When a Zn atom (neighbours O at 1.88, 1.93 and 2.02 Å; nearest metal In at 2.79 Å; 2.87 Å from the defect) at an O vacancy holding one H (charge 0; as H on metal; the missing O was bonded to 2 In and 1 Zn; nearest metals Zn at 2.0 Å, In at 2.1 Å, In at 2.6 Å, Zn at 2.8 Å and Zn at 3.0 Å) in amorphous indium-zinc oxide (1:5 In:Zn) is calculated with r2SCAN (remark: not checked against measurements; a learned potential made the glass; it may ionize in a larger cell; the isotropic part lacks core polarization; this form is never the stable one in HSE06), the isotropic ⁶⁷Zn hyperfine coupling is 205 MHz, the principal ⁶⁷Zn hyperfine value (smallest in size) is 192 MHz, the principal ⁶⁷Zn hyperfine value (middle in size) is 197 MHz and the principal ⁶⁷Zn hyperfine value (largest in size) is 226 MHz.
We ran r2SCAN on a Zn atom (neighbours O at 1.93, 1.94, 2.21 and 2.34 Å; H at 1.75 Å; nearest metal Ga at 2.85 Å; 1.75 Å from the defect) at an O vacancy holding two H (charge +1; as H2; the missing O was bonded to 2 Ga and 2 Zn; nearest metals Ga at 2.2 Å, Ga at 2.3 Å, Zn at 2.3 Å, Zn at 2.4 Å and Zn at 3.4 Å) in amorphous gallium-zinc oxide (2:1 Ga:Zn) (remark: not checked against measurements; a learned potential made the glass; the isotropic part lacks core polarization; this form is never the stable one in HSE06) and found that its isotropic ⁶⁷Zn hyperfine coupling is 186 MHz, its principal ⁶⁷Zn hyperfine value (smallest in size) is 177 MHz, its principal ⁶⁷Zn hyperfine value (middle in size) is 182 MHz and its principal ⁶⁷Zn hyperfine value (largest in size) is 200 MHz.
When a Zn atom (neighbours O at 1.93, 1.96 and 1.98 Å; H at 1.76 Å; nearest metal Ga at 2.97 Å; 1.76 Å from the defect) at an O vacancy holding one H (charge 0; as H on metal; the missing O was bonded to 2 Ga and 1 Zn; nearest metals Ga at 1.8 Å, Ga at 1.8 Å, Zn at 1.9 Å, Zn at 3.3 Å and Zn at 3.4 Å) in amorphous gallium-zinc oxide (1:5 Ga:Zn) is calculated with HSE06 on r2SCAN geometries (remark: not checked against measurements; a learned potential made the glass; it may ionize in a larger cell; the isotropic part lacks core polarization; this form is never the stable one in HSE06), the isotropic ⁶⁷Zn hyperfine coupling is -6.5 MHz, the principal ⁶⁷Zn hyperfine value (smallest in size) is -3.6 MHz, the principal ⁶⁷Zn hyperfine value (middle in size) is -6.8 MHz and the principal ⁶⁷Zn hyperfine value (largest in size) is -9.1 MHz.
We ran HSE06 on r2SCAN geometries on a Zn atom (neighbours O at 1.97, 1.98, 1.99, 2.20 and 2.33 Å; nearest metal Ga at 2.90 Å; 4.15 Å from the defect) at an O vacancy with one H 2.5 Å away (charge 0; as H on metal; the missing O was bonded to 2 Ga and 1 Zn; the metals nearest to the vacant site are Ga at 1.7 Å, Ga at 1.8 Å, Zn at 2.4 Å, Ga at 2.9 Å and Ga at 3.1 Å) in amorphous gallium-zinc oxide (5:1 Ga:Zn) (remark: not checked against measurements; a learned potential made the glass; the isotropic part lacks core polarization; this form is never the stable one in HSE06) and found that its isotropic ⁶⁷Zn hyperfine coupling is 8.2 MHz, its principal ⁶⁷Zn hyperfine value (smallest in size) is 7.5 MHz, its principal ⁶⁷Zn hyperfine value (middle in size) is 7.7 MHz and its principal ⁶⁷Zn hyperfine value (largest in size) is 9.3 MHz.
We ran HSE06 on r2SCAN geometries on a Zn atom (neighbours O at 1.95, 1.97 and 1.97 Å; nearest metal Zn at 2.72 Å; 2.11 Å from the defect) at an O vacancy (charge +1; the missing O was bonded to 4 Zn; nearest metals Zn at 1.8 Å, Zn at 2.1 Å, Zn at 3.1 Å, Zn at 3.2 Å and In at 3.4 Å) in a-InGaZnO (In:Ga:Zn = 1:1:4) (remark: not checked against measurements; a learned potential made the glass; it may ionize in a larger cell; the isotropic part lacks core polarization; this form is never the stable one in HSE06) and found that its isotropic ⁶⁷Zn hyperfine coupling is 266 MHz, its principal ⁶⁷Zn hyperfine value (smallest in size) is 256 MHz, its principal ⁶⁷Zn hyperfine value (middle in size) is 257 MHz and its principal ⁶⁷Zn hyperfine value (largest in size) is 285 MHz.
When a Zn atom (neighbours O at 1.94, 1.97, 1.99 and 2.02 Å; nearest metal Zn at 2.72 Å; 4.17 Å from the defect) at an O vacancy with one H 2.1 Å away (charge 0; as H on metal; the missing O was bonded to 1 Ga and 3 Zn; the metals nearest to the vacant site are Ga at 1.7 Å, Zn at 2.1 Å, Zn at 2.4 Å, Zn at 2.4 Å and Zn at 3.3 Å) in amorphous gallium-zinc oxide (1:2 Ga:Zn) is calculated with HSE06 on r2SCAN geometries (remark: not checked against measurements; a learned potential made the glass; it may ionize in a larger cell; the isotropic part lacks core polarization; this form is never the stable one in HSE06), the isotropic ⁶⁷Zn hyperfine coupling is 25.9 MHz, the principal ⁶⁷Zn hyperfine value (smallest in size) is 24.9 MHz, the principal ⁶⁷Zn hyperfine value (middle in size) is 25.2 MHz and the principal ⁶⁷Zn hyperfine value (largest in size) is 27.7 MHz.
We ran r2SCAN on a Zn atom (neighbours O at 1.96, 1.97, 1.97 and 1.98 Å; nearest metal Ga at 3.04 Å; 4.7 Å from the defect) at an O vacancy holding one H (charge 0; as H on metal; the missing O was bonded to 2 In and 2 Zn; nearest metals In at 1.9 Å, Zn at 2.2 Å, In at 2.3 Å, Zn at 2.3 Å and In at 3.3 Å) in a-InGaZnO (In:Ga:Zn = 4:2:3) (remark: not checked against measurements; a learned potential made the glass; the isotropic part lacks core polarization; this form is never the stable one in HSE06) and found that its isotropic ⁶⁷Zn hyperfine coupling is 11.0 MHz, its principal ⁶⁷Zn hyperfine value (smallest in size) is 10.0 MHz, its principal ⁶⁷Zn hyperfine value (middle in size) is 10.7 MHz and its principal ⁶⁷Zn hyperfine value (largest in size) is 12.3 MHz.
When a Zn atom (neighbours O at 1.95, 1.98, 1.98 and 2.13 Å; nearest metal Zn at 2.66 Å; 4.02 Å from the defect) at an O vacancy holding one H (charge 0; as H on metal; the missing O was bonded to 1 Ga and 3 Zn; nearest metals Zn at 1.9 Å, Zn at 2.1 Å, Ga at 2.1 Å, Zn at 3.0 Å and Ga at 3.3 Å) in amorphous gallium-zinc oxide (1:1 Ga:Zn) is calculated with LAK on r2SCAN geometries (remark: not checked against measurements; a learned potential made the glass; the structure isn't a minimum in HSE06; it may ionize in a larger cell; the isotropic part lacks core polarization; this form is never the stable one in HSE06), the isotropic ⁶⁷Zn hyperfine coupling is 73.8 MHz, the principal ⁶⁷Zn hyperfine value (smallest in size) is 70.0 MHz, the principal ⁶⁷Zn hyperfine value (middle in size) is 71.6 MHz and the principal ⁶⁷Zn hyperfine value (largest in size) is 79.8 MHz.
When a Zn atom (neighbours O at 1.96, 2.05, 2.06 and 2.07 Å; nearest metal In at 3.10 Å; 2.22 Å from the defect) at an O vacancy with one H 2.5 Å away (charge 0; as H on metal; the missing O was bonded to 1 In, 1 Ga and 1 Zn; the metals nearest to the vacant site are In at 2.0 Å, Zn at 2.2 Å, In at 2.6 Å, Ga at 3.1 Å and Zn at 3.1 Å) in underdense amorphous InGaZnO4 of density 5.24 g/cm³ is calculated with r2SCAN (remark: not checked against measurements; a learned potential made the glass; the isotropic part lacks core polarization; this form is never the stable one in HSE06), the isotropic ⁶⁷Zn hyperfine coupling is 25.6 MHz, the principal ⁶⁷Zn hyperfine value (smallest in size) is 20.4 MHz, the principal ⁶⁷Zn hyperfine value (middle in size) is 21.1 MHz and the principal ⁶⁷Zn hyperfine value (largest in size) is 35.3 MHz.
When a Zn atom (neighbours O at 1.96, 1.98, 2.01, 2.08 and 2.28 Å; nearest metal Ga at 2.86 Å; 4.99 Å from the defect) at an O vacancy holding one H (charge 0; as H on metal; the missing O was bonded to 1 In, 1 Ga and 1 Zn; nearest metals Ga at 2.1 Å, Zn at 2.2 Å, In at 2.2 Å, Zn at 3.3 Å and Zn at 3.5 Å) in a-InGaZnO (In:Ga:Zn = 1:3:6) is calculated with LAK on r2SCAN geometries (remark: not checked against measurements; a learned potential made the glass; it may ionize in a larger cell; the isotropic part lacks core polarization; this form is never the stable one in HSE06), the isotropic ⁶⁷Zn hyperfine coupling is 30.5 MHz, the principal ⁶⁷Zn hyperfine value (smallest in size) is 29.7 MHz, the principal ⁶⁷Zn hyperfine value (middle in size) is 30.0 MHz and the principal ⁶⁷Zn hyperfine value (largest in size) is 31.7 MHz.
When a Zn atom (neighbours O at 2.05, 2.05, 2.06 and 2.37 Å; H at 1.68 Å; nearest metal Ga at 2.92 Å; 1.68 Å from the defect) at an O vacancy holding one H (charge 0; as H on metal; the missing O was bonded to 1 In, 1 Ga and 1 Zn; nearest metals Ga at 1.8 Å, Zn at 2.2 Å, In at 2.5 Å, Zn at 3.2 Å and Ga at 3.2 Å) in a-InGaZnO (In:Ga:Zn = 1:2:1) is calculated with LAK on r2SCAN geometries (remark: not checked against measurements; a learned potential made the glass; the isotropic part lacks core polarization; this form is never the stable one in HSE06), the isotropic ⁶⁷Zn hyperfine coupling is 44.6 MHz, the principal ⁶⁷Zn hyperfine value (smallest in size) is 42.9 MHz, the principal ⁶⁷Zn hyperfine value (middle in size) is 43.0 MHz and the principal ⁶⁷Zn hyperfine value (largest in size) is 48.0 MHz.